Simulation summary

formula  space group  system  method  remark  result
zinc-blende SiGe  F-43m  C in an interstitial position, an ordered alloy, charge -1, spin 1/2, about Cs symmetry, nucleus: Si with 4 Ge at 2.38 to 2.40 Å, 5.74 Å from the atom with the most spin, mean of 4 alike  DFT-HSE06  the isotropic part lacks core polarization  isotropic ²⁹Si hyperfine coupling a -20.9 MHz; axial ²⁹Si hyperfine coupling b (A∥ = a + 2b) -1.36 MHz
amorphous In-Ga-Zn oxide (In:Ga:Zn = 2:1:2)  -  O atom (bonded to 2 In and 1 Zn; 2.81 Å from the defect) at an O vacancy holding one H (charge +1; as H on metal; the missing O was bonded to 1 In, 1 Ga and 1 Zn; nearest metals Ga at 1.8 Å, Zn at 1.9 Å, In at 2.2 Å, In at 3.5 Å and Ga at 3.5 Å)  HSE06 on r²SCAN geometries  such values missed their lab check; a learned potential made the glass  quadrupole coupling C_Q of ¹⁷O 4.95 MHz
HfO2, tetragonal, S.G. P42/nmc, 6.25% of cation sites occupied by Ce  -  lattice-matched to the polar phase's (111) plane under -2% biaxial strain, own minimum-energy orientation, cation disorder from a single Hf30Ce2O64 SQS  HSE06 on r²SCAN+rVV10 geometries  not checked against measurements; the tetragonal cell is distorted, and is tetragonal only on average  calculated band gap (counting any defect levels) 4.0 eV
Si-I  -  substitutional N, 1×10²⁰ cm⁻³ neutral defects, each with 1 unpaired electron and nitrogen relaxed off-center  r²SCAN + T-matrix and Boltzmann transport  this method missed its lab check; leaves out scattering by the defect's spin or reorientation  mean phonon-defect scattering rate from the force-constant change alone (1 THz) 0.12 ns⁻¹; mean phonon-defect scattering rate from the force-constant change alone (1.5 THz) 0.70 ns⁻¹; mean phonon-defect scattering rate from the force-constant change alone (2 THz) 2.7 ns⁻¹; mean phonon-defect scattering rate from the force-constant change alone (3 THz) 34 ns⁻¹; mean phonon-defect scattering rate from the force-constant change alone (4 THz) 91 ns⁻¹; mean phonon-defect scattering rate from the force-constant change alone (6 THz) 120 ns⁻¹
dissociation of adsorbed CH3CCH into adsorbed CH3CC and H on the Al/Ni-terminated NiAl(110) surface  -  -  harmonic transition-state theory on RPBE//rev-vdW-DF2  -  log10 of the forward rate constant in s⁻¹ (200 °C) 0.8; log10 of the forward rate constant in s⁻¹ (300 °C) 3.1; log10 of the forward rate constant in s⁻¹ (400 °C) 4.8; log10 of the backward rate constant in s⁻¹ (300 °C, per site at unit coverages) 6.2; log10 of the reaction probability per collision from the gas (300 °C) -4.7
Zr  P6_3/mmc  vacancy-trapped hydrogen  RPBE on rescaled r²SCAN geometries  not checked against measurements  log10 of the vacancies per host atom needed to trap half of the H (100 °C) -4.2; log10 of the vacancies per host atom needed to trap half of the H (400 °C) -2.5; log10 of the vacancies per host atom needed to trap half of the H (800 °C) -1.7
gas-phase reaction [ZnH(NEt2)]2 → 2 ZnH(NEt2)  -  -  a collision-limit estimate on ωB97M(2)//PBE0-D3(BJ)  not checked against measurements  log10 of an upper bound on the high-pressure rate constant in s⁻¹ (200 °C) 4.5; log10 of an upper bound on the high-pressure rate constant in s⁻¹ (300 °C) 7.0; log10 of an upper bound on the high-pressure rate constant in s⁻¹ (400 °C) 8.7
clean Pt(111) surface  -  reaction Hf(NMe2)4 → C8H23HfN4* + H* (by C-H scission; Hf(NMe2)4 = tetrakis(dimethylamido)hafnium) at a full inhibitor layer of butanethiol (bound by BuSH → C4H9S* + ½ H2; 5.4 per nm²), less one molecule per cell,, cell footprint 1.67 nm²  r²SCAN+rVV10  an unconfirmed saddle  reacting C-H distance at the transition state 1.93 Å; reacting H-Pt distance at the transition state 1.61 Å; reacting C-Pt distance at the transition state 3.86 Å
a-SiO2 with an OH site density of 4.1 sites/nm²  -  trimethylaluminium adsorbed on a full inhibitor layer of (dimethylamino)trimethylsilane (bound by SiMe3(NMe2) + H* → SiC3H9* + C2H7N; 2.8 per nm²), less one molecule per cell,, 1.45 nm² periodic slab, gas held at 10 Pa  transition-state theory on r²SCAN+rVV10  not checked against measurements; one patch of a glass that a learned potential made; the slab has a lower form; with estimated vibrations  log10 of the equilibrium fractional coverage by the intact molecule, ignoring reactions (250 °C) -6.0
gas-phase reaction In(OMe)3 + H2S → In(OMe)2(SH) + MeOH  -  -  transition-state theory on PBE0-D3(BJ)  not checked against measurements; the reactants first form a complex; the barrier from the reactants' complex may be much higher  log10 of the rate per molecule in s⁻¹ under 100 Pa of the co-reactant (400 °C) 6.3
Mo(CH3)F4(a) → MoF4(a) + CH3(a) on the molybdenum (110) surface  -  -  harmonic transition-state theory on RPBE//rev-vdW-DF2  -  log10 of the forward rate constant in s⁻¹ (200 °C) 5.1; log10 of the forward rate constant in s⁻¹ (300 °C) 6.5; log10 of the forward rate constant in s⁻¹ (400 °C) 7.5; log10 of the backward rate constant in s⁻¹ (300 °C, per site at unit coverages) 0.3
a stack of SiO2 on relaxed Si0.75Ge0.25(001)  -  interface 2  HISS  one small model of the interface; the alloy is an ordered stand-in; the same calculation in HSE06 missed its lab check  valence band offset (VBM of Si0.75Ge0.25 less that of amorphous SiO2) 4.54 eV; conduction band offset (CBM of amorphous SiO2 less that of Si0.75Ge0.25) 2.73 eV
In-Ga-Zn oxide (amorphous, 1:1:4 metal atomic ratio)  -  Ga atom (with a share of the trapped electrons; neighbours O at 1.88, 1.90 and 1.92 Å; nearest metal In at 2.58 Å; 1.55 Å from the defect) at an O vacancy holding one H (charge -1; as H on metal; the missing O was bonded to 1 In and 3 Zn; nearest metals Ga at 1.5 Å, In at 1.8 Å, Zn at 2.5 Å, Zn at 2.6 Å and Zn at 3.3 Å)  r²SCAN ΔSCF  not checked against measurements; a learned potential made the glass; metals trap two of the electrons, and in HSE06 such forms are almost never as stable as charge +1; without the cell's charged background, about 0.2 eV higher per unit of positive charge  core-level Ga 2p binding-energy shift (relative to its element's mean in the defect-free film) -0.28 eV
monoclinic P21/c phase of HfO2 with 1.56% uncompensated vacancies on the O sublattice  -  Hf32O63 periodic cell, no epitaxial constraint, relaxed lattice  r²SCAN+rVV10  not checked against measurements  Hill bulk modulus 183 GPa; Hill shear modulus 103 GPa
monoclinic HfO2  P2_1/c  C on the O site, single-mode relaxation-time approximation at 300 K, 1×10²⁰ defects per cm³ of charge -2 on 3-coordinated O sites, excluding scattering by free carriers  PBEsol (partly with r²SCAN force constants) + T-matrix and Boltzmann transport  the same calculation in r2SCAN missed its lab check on dopants that give free carriers; the defect's scattering is probably a little low; the host's anharmonic force constants fit less well than usual  phonon frequency (below which 50% of the heat is carried) 2.1 THz; phonon mean free path (below which 50% of the heat is carried) 38 nm
one Pt atom filling a single Mo vacancy 4.1 Å beneath the Si-terminated (110) facet of Mo3Si  -  -  BEEF-vdW on rescaled rev-vdW-DF2 geometries  the same calculation in rev-vdW-DF2 missed its lab check on pure metals  substitution energy (Pt taken from solid Pt, Mo returned to solid Mo) 1.14 eV